formula, case, functional, remark, result
amorphous SiO2 surface with an OH density of 4.1 nm⁻², "full inhibitor layer of 1,2-ethanedithiol (bound by ethanedithiol → C2H5S2* + H*, opening a bond of the surface), 1.45 nm² cell, 3.4 molecules per nm²", optB88-vdW//r2SCAN+rVV10, r2SCAN+rVV10 missed its lab check on layers' densities and losses; one patch of a glass that a learned potential made; sensitive to the site; the slab has a lower form; this layer may not form, mean reaction energy per molecule -0.59 eV; ΔE_r of re-attaching the weakest-held molecule -0.51 eV
originally adsorbate-free amorphous InGaZnO4 following an uptake of 12.0 HCl per nm², "removal of one surface atom as InCl3(g), 1.16 nm² cell", rev-vdW-DF2//r2SCAN+rVV10, "not checked against measurements; a rebuilt layer, which a real surface needn't reach; an upper bound; one patch of a glass that a learned potential made", "removal energy of the most easily removed site found, with surface species providing any ligands 1.89 eV"
Ru(0001) with a quarter monolayer of atomic oxygen adsorbed at hcp hollows in a (2×2) arrangement, "surface Ru atom (bonded to 9 Ru, and to F of the adsorbate; 1.2 Å below the adsorbate-free surface's top heavy atom) beside intact adsorbed ClF3, coverage 0.99 per nm²", r2SCAN+rVV10, "partly dissociated, with a bond stretched by over 18%; at best metastable, as a reacted form is lower", shortest Ru–Ru bond 2.57 Å; upper end of the Ru–Ru bond-length range 2.73 Å; surface–adsorbate Ru–F bond length 2.05 Å
baddeleyite-type HfO2, "Pd_{Hf} center, charge 0, atom: Pd with 6 O at 1.96 to 2.16 Å, part of the defect", HSE06 ΔSCF on r2SCAN geometries, "such values missed their lab check, which had only other elements", Pd 3d core-level shift with respect to Pd_Hf in the -2 charge state 3.50 eV